Simulation summary

Task: estimate the DD-PBE0 on HSE06 geometries result for a copper dopant on a zinc site (CuZn) in wurtzite zinc monoxide (space group P6₃mc, No. 186) (charge +1, spin 1, about C1 symmetry, nucleus: Zn with 4 O at 1.95 to 2.05 Å, 3.22 Å from the atom with the most spin) (remark: the isotropic part lacks core polarization).
Answer: isotropic ⁶⁷Zn hyperfine coupling a -3.67 MHz and axial ⁶⁷Zn hyperfine coupling b (A∥ = a + 2b) 0.50 MHz

Task: estimate the PBEsol on HSE06 geometries result for Si on Ga's site next to interstitial O in InGaZnO4 (space group P2/m) (Ga and Zn ordered in rows, charge 0, spin 1/2, about C1 symmetry, nucleus: Zn with 5 O at 2.00 to 2.28 Å, 2.36 Å from the atom with the most spin) (remark: this charge is never the stable one; the isotropic part lacks core polarization).
Answer: isotropic ⁶⁷Zn hyperfine coupling a -4.90 MHz and axial ⁶⁷Zn hyperfine coupling b (A∥ = a + 2b) 2.24 MHz